compound, symmetry, theory, remark, highest optical phonon frequency at Γ [cm-1]
Ca2BiInS5, Cmc21, PBEsol, without LO-TO splitting, 367